HSE gives Sb_Se in Na₃SiSe₄ (P2₁/c) (reduced coordinates (0.48, 0.15, 0.22), position 4e) a (+/0) donor level above the valence band of 0.92 eV, a (+/0) donor level below the conduction band of 1.81 eV, a (0/-) acceptor level above the valence band of 1.65 eV and a (0/-) acceptor level below the conduction band of 1.09 eV.